Simulation summary

Q: What does r2SCAN give for Pt₄Ga₃Ge₄ (R3m, rhombohedral)?
A: The density is 11.12 g/cm³, the cohesive energy is 4.66 eV/atom and the states at Fermi level is 0.227 per eV per atom.

Task: estimate the r2SCAN result for Cu₁₁Au₇Si₂ (C2/m, monoclinic).
Answer: density 12.91 g/cm³, energy above competing phases 36 meV/atom, cohesive energy 3.83 eV/atom and states at Fermi level 0.29 per eV per atom

Q: What does r2SCAN give for Nb3N (Pnma)?
A: The density is 8.04 g/cm³, the energy above competing phases is 76 meV/atom, the cohesive energy is 6.73 eV/atom and the states at Fermi level is 0.30 per eV per atom.

Q: What does r2SCAN give for ZrRuAs (P-62m)?
A: The density is 9.01 g/cm³, the cohesive energy is 5.90 eV/atom and the states at Fermi level is 0.791 per eV per atom.

Q: What does r2SCAN give for BaMgGeO₄ (P6₃, hexagonal)?
A: The density is 4.44 g/cm³, the energy above competing phases is 33 meV/atom and the cohesive energy is 5.33 eV/atom.

Q: What does r2SCAN+rVV10 give for ordered Sr₀.₅Ca₀.₅I₂ (P2₁2₁2₁, orthorhombic)?
A: The density is 4.50 g/cm³, the energy above competing phases is 36 meV/atom and the cohesive energy is 3.52 eV/atom.

Task: estimate the r2SCAN+rVV10 result for β-strontium cyanamide.
Answer: density 3.12 g/cm³, energy above competing phases -391 meV/atom and cohesive energy 5.82 eV/atom

Task: estimate the r2SCAN+rVV10 result for MgGa₂Te₂Se₂ (C2, monoclinic).
Answer: density 4.80 g/cm³, energy above competing phases 36 meV/atom and cohesive energy 3.35 eV/atom

Task: estimate the r2SCAN result for Rb4Fe16GeTe19 (C2).
Answer: density 5.12 g/cm³, energy above competing phases 86 meV/atom and cohesive energy 3.38 eV/atom

Q: What does r2SCAN+U give for GeWO₄ (Cmmm, orthorhombic)?
A: The density is 8.51 g/cm³ and the energy above competing phases is 15 meV/atom.

Task: estimate the r2SCAN+rVV10 result for Ag₅ScIn₄S₁₀ (I4̄2d, tetragonal).
Answer: density 4.69 g/cm³, energy above competing phases 35 meV/atom and cohesive energy 3.75 eV/atom

Q: What does r2SCAN give for olivine-type Ca₂SiSe₄?
A: The density is 3.54 g/cm³, the energy above competing phases is 1 meV/atom and the cohesive energy is 4.26 eV/atom.

Task: estimate the r2SCAN+U result for La₇Ni₈HfO₁₆(O₂)₈ (P1, triclinic).
Answer: density 5.97 g/cm³ and energy above competing phases 180 meV/atom

Q: What does r2SCAN give for ScHf₂InN (P4/mmm, tetragonal)?
A: The density is 10.02 g/cm³, the energy above competing phases is 106 meV/atom, the cohesive energy is 5.75 eV/atom and the states at Fermi level is 0.62 per eV per atom.

Task: estimate the r2SCAN result for PdIn2 (Pm-3m).
Answer: density 8.71 g/cm³, energy above competing phases 58 meV/atom, cohesive energy 3.40 eV/atom and states at Fermi level 0.42 per eV per atom

Task: estimate the r2SCAN result for NaGaSiO₄ (R3, rhombohedral).
Answer: density 3.34 g/cm³, energy above competing phases 12 meV/atom and cohesive energy 5.36 eV/atom

Task: estimate the r2SCAN result for cubic BaZrO3 (Pm-3m).
Answer: density 6.17 g/cm³, energy above competing phases -52 meV/atom and cohesive energy 6.83 eV/atom
Measurements on BaZrO3 (Pm-3m) find a density of 6.232 g/cm³ (perovskite type, X-ray cell volume).

Q: What does r2SCAN give for scandium aluminate (ScAlO₃) (R3c, rhombohedral)?
A: The density is 4.08 g/cm³ and the cohesive energy is 6.76 eV/atom.
Experiment gives ScAlO3 (perovskite, Pnma) a density of 4.28 g/cm³.

Task: estimate the r2SCAN+rVV10 result for PbHg₁₀Ge₄Te₂₀ (I4̄, tetragonal).
Answer: density 7.25 g/cm³, energy above competing phases 26 meV/atom and cohesive energy 2.32 eV/atom

Task: estimate the PBEsol result for Ba2YNbO6 (Fm-3m).
Answer: density 6.17 g/cm³ and energy above competing phases 5 meV/atom
As measured, it has a density of 6.11 g/cm³.

Task: estimate the r2SCAN+rVV10 result for HgVO₃ (P1̄, triclinic).
Answer: density 7.09 g/cm³, energy above competing phases -22 meV/atom and cohesive energy 4.76 eV/atom

Q: What does r2SCAN give for Sc₆InSe₂S₇ (C2/m, monoclinic)?
A: The density is 3.33 g/cm³, the energy above competing phases is 74 meV/atom, the cohesive energy is 5.21 eV/atom and the states at Fermi level is 0.27 per eV per atom.

Q: What does r2SCAN+U give for YCuO₃ (P4̄m2, tetragonal)?
A: The density is 5.51 g/cm³.

Q: What does r2SCAN+rVV10 give for Tl₂Pd₃Se₄ (Fmmm, orthorhombic)?
A: The density is 8.11 g/cm³, the energy above competing phases is 14 meV/atom and the cohesive energy is 3.61 eV/atom.